Computed values

r²SCAN+rVV10 run on SeEt2 adsorbed on hydroxylated α-Al2O3(0001), with 15.3 bridging OH per nm², molecular adsorption, coverage 0.73 nm⁻² (remark: not checked against measurements) finished: binding energy to the surface (negative if bound) = -0.70 eV
r²SCAN+rVV10 run on a free-standing (0001) film of 4 cation layers cut from wurtzite (P63mc) GaN, 2×2 cell, with 1 × (N³⁻ added on the positive face and N³⁻ taken off on the negative face) per 35 Å² cell (remark: not checked against measurements) finished: vertical distance from cation layer 1 to cation layer 2, counted from the surface with positive bound charge = 2.607 Å, vertical distance from cation layer 2 to cation layer 3, counted from the surface with positive bound charge = 2.594 Å, vertical distance from cation layer 3 to cation layer 4, counted from the surface with positive bound charge = 2.589 Å
r²SCAN+rVV10 run on low-density SiO₂ glass, one triplet O2 molecule, most stable site in a single supercell, center 3.03 Å from the nearest unperturbed host atom, shortest guest–host distance d(O–O) = 3.07 Å, static (remark: the glass is a bond-switching model; the search can miss sites where the gas takes an electron or reacts) finished: highest harmonic frequency of the guest (host atoms fixed) = 1630 cm⁻¹, guest harm. vib. freq. (2nd highest, glass fixed) = 100 cm⁻¹, rigid-host harmonic frequency ω of guest mode 3 (in descending order of frequency) = 80 cm⁻¹, harmonic wavenumber ν̃ of the 4th highest guest mode in a rigid glass matrix = 70 cm⁻¹, harmonic wavenumber ν̃ of the 5th highest guest mode in a rigid glass matrix = 60 cm⁻¹, harmonic wavenumber ν̃ of the 6th highest guest mode in a rigid glass matrix = 40 cm⁻¹
PBEsol + Landauer transport run on CsCl-type NiAl bicrystal with Mg-for-Al substitution at its Σ5 (310)[001] symmetric tilt boundary, with 1.29 solute atoms per square nanometre (remark: the same calculation in r2SCAN missed its lab check on pure metals' clean boundaries; may not be converged) finished: ΔRA relative to the clean boundary = -0.004 fΩ m², specific resistance = 0.552 fΩ m², mean electron reflectivity = 35.7 %, G/A (Landauer) = 0.6471 ×10¹⁵ S/m²